DFT results

| formula | space group | theory | result | measured |
|---|---|---|---|---|
| tetragonal SnSi₂CGe₂ | I4̄m2, #119 | PBEsol | volume 18.9 Å^3/atom | - |
| trigonal selenium | P3₂21, #154 | TASK | calculated E_gap 2.12 eV | Se (grey selenium): band gap 1.8 eV (300 K) |